Relaxed structures from a DFT study of interstitial O near the interface of amorphous Al2O3 on amorphous InGa3Zn2O8

They can include metastable forms and reference structures, such as a clean host or a free molecule. Learned potentials proposed many of the starting structures, and made any amorphous part.

A periodic cell (Al52Ga30In10O159Zn20, charge -2), relaxed in r2SCAN:
271
Lattice="11 0 0 0 11 0 0 0 25.3497" pbc="T T T"
Ga 8.339 3.901 0.214
O 7.821 9.355 0.213
O 0.237 9.876 0.255
In 2.478 3.881 0.445
Zn 3.569 0.655 0.701
O 5.588 7.143 0.704
Zn 7.513 0.328 0.753
Ga 9.534 9.074 0.928
Ga 5.505 5.218 1.023
Ga 3.379 7.312 1.024
O 3.642 5.448 1.141
O 8.888 5.464 1.145
O 5.723 3.187 1.219
O 1.458 7.705 1.191
In 10.929 6.172 1.257
O 8.979 2.812 1.56
O 2.944 2.263 1.688
Zn 10.914 2.813 1.686
O 3.221 10.055 1.695
O 0.289 0.928 1.76
Zn 1.359 9.714 1.905
O 8.91 10.542 2.113
O 6.208 0.355 2.22
O 0.741 4.43 2.281
O 9.807 7.786 2.323
Ga 5.966 2.111 2.659
Zn 8.213 6.385 2.757
O 3.867 7.778 2.78
O 5.955 5.524 2.854
Ga 10.181 0.362 3.194
O 7.203 7.972 3.169
Zn 8.738 3.654 3.25
Ga 3.748 9.776 3.426
Ga 2.79 2 3.482
Ga 5.546 7.306 3.46
In 7.215 10.002 3.507
O 0.297 9.816 3.594
O 4.595 2.532 3.919
O 7.277 2.513 3.862
O 0.895 6.696 3.85
Ga 1.196 4.765 4.037
Ga 10.653 8.039 3.97
O 2.824 0.303 4.098
Zn 4.783 4.606 4.059
O 9.928 1.921 4.234
O 8.744 5.238 4.267
O 5.336 9.569 4.332
Zn 2.767 7.05 4.412
O 1.643 2.873 4.565
O 2.999 5.108 4.596
O 8.691 10.73 4.836
O 2.835 8.892 5.014
Zn 1.527 10.351 5.111
Ga 8.2 1.558 5.173
O 4.889 7.074 5.207
O 9.961 8.002 5.649
Ga 5.369 2.408 5.662
O 5.9 4.188 5.707
O 0.424 4.68 5.761
O 6.53 1.018 5.91
Zn 10.615 2.884 5.866
Ga 4.503 8.806 5.971
In 7.874 5.03 6.18
O 8.645 2.835 6.511
In 2.327 3.889 6.504
Zn 10.751 6.334 6.592
Zn 4.923 5.72 6.715
In 9.118 9.666 6.664
O 0.438 10.348 6.654
O 3.925 2.483 6.808
O 4.461 10.489 6.884
O 7.083 9.259 7.058
O 6.63 6.258 7.326
O 0.848 2.4 7.401
O 1.306 7.151 7.4
Ga 6.229 10.86 7.428
O 9.36 5.487 7.54
Zn 1.582 0.603 7.711
O 3.409 5.151 7.683
Ga 0.782 8.806 7.744
O 4.193 8.109 7.756
O 8.777 0.286 8.09
O 6.09 1.412 8.493
In 7.956 2.281 8.528
O 10.061 8.88 8.524
Ga 4.425 2.153 8.561
In 6.304 7.857 8.566
Ga 3.864 9.872 8.582
Zn 2.864 6.737 8.661
O 2.009 9.715 8.725
O 3.19 0.855 8.942
Ga 0.262 2.647 9.177
O 7.113 4.157 9.337
Zn 8.814 5.149 9.318
O 5.612 9.858 9.326
O 9.557 3.132 9.584
O 0.167 0.818 9.736
O 1.528 3.838 9.743
O 4.843 6.608 9.81
Ga 9.519 10.863 9.773
O 4.476 3.396 9.942
O 7.782 7.28 9.994
Ga 9.528 7.854 9.974
Ga 5.65 4.893 10.12
Zn 1.873 0.035 10.322
O 1.889 7.031 10.459
O 10.044 6.185 10.554
O 8.12 0.806 10.664
Ga 2.892 3.24 10.895
O 9.82 9.418 11.036
Zn 6.314 10.636 10.991
In 0.883 5.33 11.207
O 2.985 9.74 11.22
O 2.367 1.604 11.536
Ga 5.014 7.285 11.556
In 9.114 2.413 11.697
Zn 8.048 6.21 11.841
Ga 2.182 8.226 11.822
O 5.915 5.667 11.897
O 6.016 8.765 11.918
O 0.006 3.363 11.988
O 5.288 0.871 12.129
O 2.943 4.575 12.097
O 8.333 4.326 12.226
Zn 3.597 0.102 12.497
Ga 1.021 1.516 12.837
O 3.629 7.491 12.823
O 10.262 0.959 12.893
Ga 9.916 9.086 12.874
O 8.494 7.81 13.029
O 0.678 8.282 13.016
Zn 4.545 4.644 13.114
O 0.421 5.606 13.287
Ga 6.183 1.672 13.49
O 1.92 10.991 13.501
Ga 6.873 8.632 13.558
O 8.032 2.018 13.732
O 6.007 3.526 13.682
Al 0.01 3.97 13.675
Al 7.828 3.95 13.873
O 6.852 10.393 13.966
O 1.217 2.777 14.132
Al 0.691 6.99 14.271
O 9.738 9.956 14.485
Ga 9.458 0.886 14.674
O 9.544 3.929 14.651
Al 3.81 7.48 14.657
O 7.528 5.549 14.753
O 4.303 5.683 14.873
O 5.837 7.66 14.901
O 3.394 9.257 15.048
O 2.175 6.728 15.117
Al 2.026 10.445 15.138
O 5.553 1.385 15.265
O 10.382 7.25 15.389
O 3.239 3.405 15.611
Al 5.925 5.783 15.568
Al 6.575 10.973 15.567
Al 8.793 6.466 15.706
Al 2.645 5.083 15.793
Al 1.552 2.516 15.871
O 2.342 0.916 16.048
O 10.569 1.84 16.006
Al 9.996 8.966 15.999
O 8.211 0.318 16.113
O 8.301 8.193 16.077
O 0.733 9.623 16.061
Al 4.776 2.756 16.16
O 0.852 4.267 16.169
Al 9.919 3.546 16.417
O 5.852 4.155 16.475
O 5.772 9.769 16.519
Al 6.634 8.203 16.724
Al 4.106 9.322 16.679
O 9.038 5.171 16.93
O 8.155 2.864 17.003
O 4.181 7.619 16.986
O 6.738 6.394 17.122
Al 7.375 4.41 17.352
Al 8.11 1.242 17.604
O 2.726 5.334 17.556
O 2.998 10.169 17.643
O 4.403 1.97 17.682
O 1.649 2.509 17.828
Al 1.245 9.612 17.781
Al 2.797 1.013 17.916
Al 2.995 6.973 18.127
O 10.274 9.101 18.107
O 10.392 3.452 18.244
Al 1.269 4.355 18.159
O 1.516 7.942 18.219
O 6.626 0.598 18.33
O 6.944 8.534 18.455
O 0.999 0.175 18.606
O 9.472 0.827 18.62
Al 0.045 1.795 18.551
O 0.209 5.734 18.557
Al 9.565 5.05 18.942
Al 7.34 6.828 18.92
Al 10.854 7.423 18.939
O 7.575 4.802 19.069
O 9.086 6.862 19.081
Al 5.227 1.553 19.213
Al 6.471 10.049 19.388
Al 9.554 10.215 19.375
O 3.507 0.91 19.672
O 4.829 9.338 19.683
O 3.555 6.806 19.776
O 1.947 4.256 20.009
O 6.064 2.908 20.127
O 6.048 6.445 20.085
O 8.049 10.043 20.245
O 0.569 1.865 20.278
Al 1.072 0.126 20.497
Al 6.221 4.701 20.515
O 5.822 0.461 20.63
O 2.197 9.722 20.596
O 9.854 4.696 20.673
O 0.279 7.484 20.662
Al 4.993 7.816 20.667
Al 3.87 10.456 20.69
Al 3.008 5.477 20.774
O 10.537 10.277 20.798
Al 1.393 3.054 21.203
O 4.436 4.582 21.358
Al 6.641 1.823 21.492
Al 0.125 5.814 21.526
Al 1.813 8.13 21.537
O 6.334 8.553 21.652
O 1.888 6.23 21.912
O 3.669 8.194 21.903
Al 7.682 9.553 21.914
O 8.319 2.328 21.987
O 7.253 4.868 22.03
Al 8.942 4.209 22.143
O 2.752 2.439 22.232
O 1.095 0.357 22.297
O 0.497 3.977 22.385
O 3.997 10.93 22.492
Al 10.706 10.149 22.613
Al 4.186 3.394 22.658
O 9.17 9.038 22.737
O 5.682 2.463 22.846
O 9.851 6.029 22.753
O 7.17 0.074 22.877
O 0.886 8.787 23.042
Al 2.557 0.824 23.055
O 5.048 6.354 23.395
Al 8.496 1.336 23.478
Al 6.621 5.737 23.456
Al 4.261 7.874 23.506
Al 9.297 7.449 23.555
Al 5.441 10.783 23.554
O 10.005 0.464 23.874
O 9.307 3.767 23.932
O 7.627 7.082 24.043
Al 0.076 3.951 24.064
O 5.419 9.119 24.166
O 4.055 3.467 24.418
O 2.925 7.975 24.648
O 2.135 0.544 24.708
Al 5.724 2.604 24.78
O 6.655 4.544 24.829
Al 1.097 8.356 24.792
O 5.142 0.861 24.914
O 7.546 1.901 24.873
O 0.933 5.158 24.997
O 10.302 7.679 24.995
O 0.543 2.574 25.072
Al 6.624 8.167 25.075
Al 0.416 0.73 25.232

A periodic cell (Al52Ga30In10O159Zn20, charge -1, net moment 1 μB), relaxed in r2SCAN:
271
Lattice="11 0 0 0 11 0 0 0 25.3497" pbc="T T T"
Ga 8.377 3.892 0.24
O 7.884 9.365 0.244
O 0.3 9.895 0.287
In 2.519 3.886 0.46
Zn 7.616 0.333 0.71
Zn 3.617 0.661 0.687
O 5.622 7.186 0.755
Ga 9.606 9.066 0.944
Ga 5.547 5.218 0.971
Ga 3.442 7.333 1.013
O 5.793 3.169 1.213
O 8.974 5.443 1.172
O 3.692 5.46 1.159
O 1.52 7.715 1.204
In 0.006 6.166 1.267
O 8.995 2.799 1.616
O 3.004 2.269 1.693
Zn 10.94 2.844 1.716
O 3.318 10.069 1.716
O 0.378 0.962 1.786
Zn 1.46 9.71 1.909
O 9.027 10.542 2.139
O 6.302 0.328 2.151
O 0.82 4.431 2.339
O 9.896 7.772 2.344
Ga 6.069 2.065 2.622
O 6.029 5.473 2.8
Zn 8.329 6.359 2.796
O 3.947 7.793 2.789
O 7.293 7.964 3.089
Ga 10.319 0.348 3.208
Zn 8.729 3.62 3.309
Ga 5.65 7.258 3.313
Ga 3.879 9.809 3.443
In 7.323 9.988 3.437
Ga 2.857 1.98 3.479
O 0.42 9.8 3.625
O 7.332 2.378 3.932
O 4.687 2.487 3.881
Zn 4.824 4.53 3.936
O 1.002 6.682 3.878
Ga 10.766 8.033 3.967
O 2.894 0.297 4.115
Ga 1.32 4.764 4.1
O 10.052 1.829 4.337
O 8.738 5.192 4.328
Zn 2.846 7.103 4.366
O 5.467 9.727 4.355
O 1.804 2.913 4.613
O 3.151 5.181 4.68
O 8.708 10.627 4.906
O 3.037 8.879 5.061
Ga 8.339 1.47 5.238
O 5.227 7.169 5.15
Zn 1.677 10.292 5.16
Ga 5.499 2.377 5.599
O 5.944 4.185 5.623
O 10.078 7.928 5.639
O 0.555 4.668 5.834
Zn 10.724 2.891 5.985
Ga 4.758 8.827 5.971
O 6.688 1.089 6.127
In 7.841 4.937 6.245
Zn 4.841 5.812 6.407
O 8.782 2.812 6.538
In 2.452 3.825 6.608
Zn 10.797 6.277 6.638
In 9.087 9.443 6.649
O 0.623 10.254 6.711
O 4.065 2.393 6.766
O 4.644 10.42 6.986
O 7.05 9.026 7.1
O 9.234 5.684 7.515
O 1.351 7.039 7.521
Ga 6.44 10.758 7.466
O 1.002 2.501 7.566
O 6.358 5.902 7.646
O 3.68 5.068 7.741
Zn 1.464 0.628 7.756
O 4.278 7.999 7.751
Ga 0.892 8.741 7.822
O 8.623 0.106 8.008
Ga 4.446 1.865 8.482
In 8.09 2.182 8.52
O 10.12 8.897 8.51
Ga 3.914 9.75 8.621
O 6.139 1.149 8.744
Zn 2.954 6.695 8.687
In 6.226 7.722 8.757
O 3.163 0.643 8.866
Ga 5.508 4.748 8.987
O 2.118 9.378 8.989
O 7.214 3.959 9.175
Zn 8.954 5.05 9.307
O 0.198 0.682 9.479
Ga 0.555 2.668 9.507
O 9.752 3.127 9.56
O 5.582 9.639 9.552
O 4.528 3.237 9.702
Ga 9.576 10.79 9.661
O 1.769 4.047 9.836
O 4.925 6.248 9.937
O 7.868 7.229 9.944
Ga 9.584 7.845 9.955
O 10.3 6.225 10.296
Zn 1.864 10.953 10.316
Zn 6.42 0.112 10.531
O 8.266 0.934 10.491
O 2.374 7.043 10.717
Ga 3.188 3.248 11.005
O 9.782 9.431 11.001
O 1.846 1.835 11.122
In 0.988 5.445 11.204
O 3.054 9.944 11.404
In 9.051 2.607 11.644
Zn 7.695 6.315 11.702
Ga 4.249 6.477 11.682
O 10.902 3.606 11.966
O 3.32 4.838 12.037
Ga 2.235 8.449 11.993
O 8.164 4.517 12.119
O 5.653 0.486 12.274
O 5.958 7.008 12.305
O 4.087 2.323 12.531
Zn 3.654 0.359 12.576
O 10.182 1.142 12.836
Ga 0.958 1.623 12.758
O 8.443 7.844 12.949
Ga 9.798 9.112 12.857
O 0.62 8.393 13.013
O 3.468 7.57 13.062
Ga 5.925 2.083 13.308
O 0.62 5.696 13.3
O 1.881 0.17 13.475
O 7.87 2.199 13.534
Ga 6.676 8.229 13.493
Al 0.008 4.11 13.662
Zn 3.968 4.093 13.701
O 5.952 3.89 13.76
Al 7.786 4.136 13.813
O 6.627 10.044 13.771
O 1.252 2.904 14.034
Al 0.7 7.111 14.286
O 9.681 10.066 14.428
Ga 9.387 1.005 14.569
O 9.51 4.043 14.583
O 7.515 5.679 14.771
Al 3.721 7.546 14.867
O 4.16 5.739 15.027
O 5.46 1.446 15.072
O 5.749 7.644 15.061
O 3.335 9.389 15.078
Al 1.964 10.551 15.103
O 2.061 6.86 15.32
O 10.318 7.341 15.323
Al 6.45 10.963 15.259
O 3.245 3.472 15.536
Al 5.864 5.774 15.545
Al 8.757 6.559 15.738
Al 1.463 2.567 15.816
O 8.041 0.458 15.881
O 10.531 1.942 15.882
Al 2.547 5.182 15.884
Al 9.945 9.052 15.935
O 2.291 1.004 16.035
O 0.671 9.721 16.035
O 0.839 4.324 16.12
O 8.263 8.282 16.089
Al 4.774 2.757 16.156
Al 9.863 3.622 16.383
O 5.747 9.879 16.445
O 5.824 4.164 16.494
Al 6.573 8.263 16.695
Al 4.075 9.466 16.696
O 9.03 5.235 16.923
O 8.14 2.928 16.953
O 4.085 7.747 16.984
O 6.716 6.416 17.14
Al 7.353 4.477 17.35
Al 8.033 1.268 17.468
O 2.687 5.371 17.628
O 4.374 1.988 17.658
O 2.944 10.262 17.669
O 1.604 2.574 17.809
Al 1.186 9.678 17.763
Al 2.745 1.084 17.919
Al 2.942 7.048 18.141
O 10.251 9.163 18.109
O 10.365 3.507 18.221
Al 1.234 4.394 18.225
O 1.471 8.016 18.231
O 6.605 0.659 18.316
O 6.88 8.594 18.427
O 9.422 0.859 18.49
O 0.95 0.241 18.609
Al 10.994 1.853 18.562
O 0.182 5.79 18.572
Al 9.532 5.108 18.948
Al 7.308 6.893 18.896
Al 10.82 7.489 18.947
O 7.578 4.835 19.074
O 9.054 6.924 19.079
Al 5.213 1.609 19.207
Al 6.455 10.116 19.367
Al 9.533 10.289 19.35
O 3.481 0.99 19.679
O 4.814 9.403 19.684
O 3.537 6.865 19.777
O 1.937 4.29 20.031
O 6.047 2.966 20.121
O 6.04 6.495 20.083
O 8.032 10.08 20.222
O 0.535 1.924 20.28
Al 1.056 0.18 20.494
Al 6.233 4.755 20.516
O 5.814 0.521 20.621
O 2.187 9.777 20.605
O 9.858 4.747 20.672
O 0.264 7.541 20.672
Al 4.984 7.873 20.654
Al 3.856 10.524 20.68
Al 3.007 5.523 20.777
O 10.505 10.359 20.793
Al 1.389 3.084 21.224
O 4.438 4.643 21.377
Al 6.651 1.881 21.474
Al 0.12 5.866 21.52
Al 1.816 8.174 21.535
O 6.323 8.596 21.662
O 1.877 6.271 21.91
O 3.672 8.215 21.909
Al 7.693 9.578 21.896
O 8.335 2.367 21.979
O 7.271 4.909 22.033
Al 8.968 4.25 22.154
O 1.097 0.413 22.296
O 2.762 2.486 22.252
O 0.481 3.999 22.397
O 4.006 10.96 22.487
Al 10.712 10.188 22.608
Al 4.204 3.44 22.667
O 9.181 9.065 22.73
O 5.705 2.509 22.843
O 9.861 6.06 22.766
O 7.195 0.101 22.866
O 0.903 8.835 23.048
Al 2.57 0.858 23.053
Al 8.522 1.359 23.457
Al 6.657 5.774 23.463
O 5.079 6.387 23.463
Al 4.296 7.912 23.5
Al 5.466 10.802 23.531
Al 9.323 7.487 23.567
O 10.024 0.48 23.893
O 9.327 3.795 23.952
Al 0.096 3.968 24.081
O 7.657 7.116 24.069
O 5.454 9.15 24.181
O 4.098 3.502 24.435
O 2.166 0.574 24.711
O 2.963 8.012 24.65
Al 5.758 2.608 24.77
O 6.702 4.58 24.843
Al 1.139 8.387 24.792
O 5.17 0.881 24.889
O 7.593 1.927 24.867
O 0.984 5.161 25.011
O 10.349 7.7 25.004
O 0.552 2.594 25.102
Al 6.656 8.202 25.096
Al 0.455 0.75 25.25

A periodic cell (Al52Ga30In10O159Zn20), relaxed in r2SCAN:
271
Lattice="11 0 0 0 11 0 0 0 25.3497" pbc="T T T"
Ga 8.365 3.896 0.229
O 7.868 9.38 0.228
O 0.288 9.906 0.283
In 2.518 3.906 0.439
Zn 7.57 0.34 0.705
Zn 3.609 0.665 0.687
O 5.614 7.194 0.73
Ga 9.593 9.092 0.919
Ga 5.544 5.237 0.975
Ga 3.446 7.348 1.016
O 8.951 5.46 1.141
O 5.793 3.192 1.214
O 3.687 5.473 1.153
In 10.98 6.193 1.224
O 1.516 7.726 1.194
O 8.988 2.813 1.609
O 2.993 2.283 1.67
Zn 10.932 2.866 1.687
O 3.31 10.071 1.715
O 0.366 0.986 1.773
Zn 1.452 9.708 1.9
O 8.998 10.558 2.127
O 6.277 0.358 2.167
O 0.788 4.471 2.296
O 9.864 7.792 2.309
Ga 6.036 2.096 2.63
O 6.007 5.501 2.814
Zn 8.295 6.375 2.754
O 3.936 7.801 2.803
O 7.27 7.972 3.117
Ga 10.291 0.38 3.172
Zn 8.714 3.635 3.293
Ga 5.627 7.275 3.374
Ga 3.864 9.823 3.446
In 7.296 9.999 3.423
Ga 2.824 2.004 3.454
O 0.387 9.83 3.597
O 7.281 2.444 3.949
O 4.644 2.533 3.871
Zn 4.78 4.572 3.937
O 0.956 6.732 3.886
Ga 10.712 8.076 3.934
Ga 1.261 4.811 4.046
O 2.888 0.325 4.102
O 9.983 1.85 4.301
O 8.713 5.217 4.3
Zn 2.803 7.137 4.381
O 5.448 9.727 4.362
O 1.734 2.934 4.558
O 3.087 5.203 4.638
O 8.643 10.663 4.909
O 3.014 8.91 5.074
Zn 1.647 10.32 5.115
Ga 8.274 1.497 5.233
O 5.186 7.179 5.203
Ga 5.446 2.414 5.588
O 10 7.991 5.602
O 5.874 4.231 5.66
O 0.466 4.688 5.762
Zn 10.69 2.894 5.88
Ga 4.746 8.866 5.993
O 6.624 1.123 6.125
In 7.791 4.963 6.189
O 8.746 2.836 6.536
In 2.396 3.891 6.506
Zn 4.76 5.846 6.487
Zn 10.71 6.308 6.522
In 8.967 9.465 6.626
O 0.548 10.342 6.639
O 3.977 2.431 6.718
O 4.579 10.477 6.992
O 6.933 9.065 7.074
O 1.22 7.103 7.434
O 0.967 2.515 7.472
O 9.161 5.755 7.463
Ga 6.376 10.816 7.505
Zn 1.505 0.646 7.668
O 3.45 5.19 7.697
O 6.322 5.954 7.679
Ga 0.778 8.804 7.697
O 4.229 8.043 7.807
O 8.504 0.122 8.032
Ga 4.384 1.922 8.427
In 8.059 2.225 8.518
O 10.039 8.96 8.476
Ga 3.863 9.806 8.623
O 6.088 1.269 8.723
Zn 2.768 6.773 8.657
In 6.169 7.818 8.78
O 2.043 9.413 8.85
O 3.091 0.723 8.88
Ga 5.668 4.86 9.065
Zn 8.953 5.076 9.232
Ga 0.471 2.642 9.312
O 7.287 4.014 9.255
O 0.128 0.717 9.408
O 4.566 3.404 9.525
O 5.551 9.784 9.532
O 9.747 3.179 9.553
Ga 9.503 10.83 9.663
O 1.636 3.995 9.869
Ga 9.51 7.932 9.931
O 4.966 6.311 10.011
O 7.774 7.422 10.012
Zn 1.728 10.8 10.234
O 10.075 6.259 10.363
Zn 6.32 0.292 10.548
O 8.238 1.011 10.513
O 2.095 6.925 10.618
Ga 3.226 3.631 10.722
O 9.835 9.482 11.001
O 1.631 1.587 11.177
In 0.724 5.407 11.232
O 2.991 9.792 11.268
O 3.006 1.966 11.561
In 9.127 2.618 11.674
Zn 7.882 6.334 11.725
Ga 4.533 6.456 11.803
Ga 2.215 8.278 11.894
O 5.402 0.964 12.097
O 10.879 3.638 12.111
O 8.149 4.477 12.149
O 3.641 4.799 12.054
Zn 3.731 0.107 12.462
O 6.156 6.955 12.459
O 10.175 0.989 12.839
Ga 0.94 1.367 12.914
Ga 9.882 9.142 12.87
O 3.548 7.543 12.986
O 8.573 7.834 13.004
O 0.659 8.35 13.005
O 0.761 5.657 13.332
Ga 6.197 1.859 13.444
O 2.034 0.007 13.495
Ga 6.826 8.254 13.604
O 8.032 2.143 13.657
O 5.979 3.667 13.704
Zn 4.112 4.136 13.764
Al 7.822 4.11 13.843
O 6.632 10.042 13.829
Al 0.161 4.082 13.862
O 1.34 2.734 13.998
Al 0.756 7.092 14.296
O 9.736 10.017 14.491
Ga 9.4 0.933 14.623
O 9.535 4.08 14.618
O 7.498 5.617 14.817
Al 3.799 7.536 14.829
O 4.226 5.724 15.011
O 5.524 1.358 15.147
O 5.802 7.629 15.127
O 3.466 9.329 15.125
Al 2.09 10.467 15.159
O 2.146 6.87 15.299
O 10.389 7.278 15.357
Al 6.488 10.847 15.357
O 3.317 3.441 15.491
Al 5.888 5.807 15.653
Al 8.825 6.48 15.713
Al 1.524 2.53 15.793
O 0.875 4.311 15.807
Al 2.564 5.165 15.842
O 8.075 0.388 15.95
O 10.553 1.924 15.878
O 2.337 0.97 16.036
Al 10.009 8.986 15.986
O 0.755 9.648 16.037
O 8.316 8.196 16.102
Al 4.824 2.716 16.169
Al 9.835 3.576 16.386
O 5.846 4.143 16.503
O 5.803 9.805 16.57
Al 6.656 8.213 16.771
Al 4.141 9.36 16.788
O 8.147 2.895 16.974
O 9.047 5.202 16.955
O 4.129 7.649 17.05
O 6.731 6.377 17.217
Al 7.368 4.452 17.386
Al 8.041 1.237 17.507
O 2.656 5.308 17.595
O 4.391 1.971 17.67
O 2.973 10.224 17.653
O 1.639 2.595 17.752
Al 1.23 9.64 17.772
Al 2.772 1.052 17.912
O 10.279 9.139 18.088
O 10.422 3.493 18.187
Al 2.945 6.976 18.157
O 1.495 7.977 18.247
O 6.619 0.637 18.354
Al 1.296 4.351 18.357
O 9.459 0.843 18.488
Al 0.023 1.826 18.523
O 6.963 8.551 18.497
O 0.995 0.236 18.57
O 0.227 5.749 18.591
Al 9.566 5.078 18.955
Al 7.351 6.846 18.964
Al 10.853 7.453 18.964
O 7.61 4.796 19.109
O 9.1 6.885 19.103
Al 5.221 1.577 19.222
Al 9.557 10.271 19.342
Al 6.473 10.074 19.408
O 4.809 9.367 19.637
O 3.479 0.962 19.675
O 3.551 6.803 19.785
O 6.058 2.921 20.142
O 1.988 4.257 20.076
O 6.054 6.454 20.114
O 0.575 1.92 20.237
O 8.067 10.128 20.236
Al 1.095 0.173 20.47
Al 6.239 4.71 20.542
O 5.787 0.471 20.637
Al 4.998 7.849 20.636
O 2.206 9.76 20.591
O 9.89 4.712 20.677
O 0.287 7.513 20.685
Al 3.885 10.496 20.68
Al 3.039 5.506 20.839
O 10.552 10.335 20.763
Al 1.405 3.04 21.252
O 4.464 4.609 21.401
Al 6.663 1.82 21.495
Al 0.14 5.841 21.545
Al 1.829 8.168 21.538
O 6.349 8.627 21.584
O 1.895 6.261 21.942
O 3.69 8.21 21.889
Al 7.712 9.598 21.895
O 8.347 2.357 21.967
O 7.282 4.888 22.043
Al 8.968 4.221 22.144
O 1.104 0.429 22.269
O 2.781 2.458 22.262
O 0.507 3.986 22.4
O 4.007 10.938 22.493
Al 10.728 10.195 22.588
Al 4.221 3.403 22.677
O 9.198 9.071 22.717
O 9.867 6.041 22.771
O 7.2 0.124 22.853
O 5.714 2.47 22.854
O 0.921 8.851 23.039
Al 2.575 0.833 23.053
O 5.09 6.4 23.427
Al 8.546 1.389 23.467
Al 6.661 5.774 23.456
Al 9.329 7.485 23.547
Al 4.295 7.917 23.492
Al 5.469 10.814 23.532
O 10.039 0.489 23.879
O 9.33 3.759 23.941
O 7.661 7.125 24.045
Al 0.096 3.968 24.076
O 5.471 9.151 24.143
O 4.107 3.497 24.436
O 2.97 8.026 24.646
O 2.162 0.554 24.707
Al 5.761 2.609 24.78
O 6.697 4.587 24.837
Al 1.145 8.403 24.785
O 5.18 0.874 24.907
O 7.591 1.934 24.871
O 0.977 5.174 24.989
O 10.352 7.715 24.981
O 0.568 2.6 25.09
Al 6.656 8.203 25.076
Al 0.455 0.757 25.243
